1. ordered Sn₀.₂₅Si₀.₇₅ in P4̄m2, #115: GGA-PBE calculated largest energy gap near the Fermi level 0.221 eV, calculated occupied-unoccupied gap 0.221 eV
2. TiPN₃ in Amm2, #38, Fe-on-Ti substitution (Fe_Ti), 1 in 6: HSE calculated largest energy gap near the Fermi level 1.393 eV, calculated occupied-unoccupied gap 1.393 eV, net μ_spin per cell 4 Bohr magnetons, maximum site-projected spin moment 3.319 Bohr magnetons